Computed values

α-cristobalite SiO2(101) with 4.9 single silanols per nm², band of the Hf-Cl stretch of Cl bonded to Hf (the lower in wavenumber of 2 such; one mode per cell) at the reacting site after the step O-HfCl3* + N2H4 → O-HfCl2(NHNH2)* + HCl (earlier: HfCl4 binds at O-H and loses Cl as HCl), 1.6 nm² cell | rev-vdW-DF2 (remark: not checked against measurements; the product may have lower forms; less sure, as it couples to atoms that were held) | IIR per cell (E ⊥ surface) 1.8 km/mol